First-principles data

With SCAN+rVV10, we obtain for Ga2TeSe4 (I4/m) (+1% uniaxial strain along [001]) an electron effective mass of 0.23 electron masses.
Calculations on cubic TiMnPtAl (F-43m, no. 216) with DFT (PBEsol) (remark: doubtful: the gap is so narrow that the bands may be inverted) yield an electron effective mass of 0.76 electron masses.
With DFT (PBEsol), we obtain for AuAsS4 (C2/c) an electron effective mass of 0.77 electron masses.
With DFT (r2SCAN), we obtain for orthorhombic Cs<sub>3</sub>Na<sub>6</sub>SbAs<sub>2</sub>O<sub>12</sub> (I222, no. 23) an electron effective mass of 0.53 electron masses.
Calculations on triclinic ordered Mg<sub>1.5</sub>Zn<sub>0.5</sub>TiSiO<sub>6</sub> (P1, no. 1) (keeping the Mg<sub>3</sub>ZnGe<sub>2</sub>Si<sub>2</sub>O<sub>12</sub> lattice) with DFT (PBEsol) (remark: doubtful) yield an electron effective mass of 3.62 electron masses.
Calculations on hexagonal CdWN<sub>2</sub> (P6<sub>3</sub>/mmc, no. 194) (keeping the ZnWN<sub>2</sub> lattice) with r2SCAN+SOC yield an electron effective mass of 0.59 electron masses.
Calculations on Cs2KYBr6 (Fm-3m, #225) (+3.6% biaxial strain in the (001) plane, other dimensions held) with hybrid DFT (HSE06) yield an electron effective mass of 0.39 electron masses.
With rVV10, we obtain for monoclinic C<sub>6</sub>H<sub>18</sub>BGaO (P2<sub>1</sub>/c, no. 14) (at 1 gigapascals) an electron effective mass of 0.89 electron masses.
Calculations on La2Bi4O8BrCl (I4/mmm) with MS0 yield an electron effective mass of 0.28 electron masses.
With SCAN+rVV10, we obtain for orthorhombic SnO (Pca2<sub>1</sub>, no. 29) ([100] axis strained uniaxially by +3%) an electron effective mass of 0.53 electron masses.
With DFT (PBEsol), we obtain for rhombohedral CsIO<sub>3</sub> (R3m, no. 160) (-2.4% biaxial strain parallel to (0001), zero out-of-plane strain) (remark: doubtful: two programs disagree under PBEsol) an electron effective mass of 0.45 electron masses.
Calculations on rhombohedral Na<sub>2</sub>AgTlF<sub>6</sub> (R3, no. 146) (ε<sub>biax</sub> = -3% in the (11-20) plane) with DFT-LDA yield an electron effective mass of 0.57 electron masses.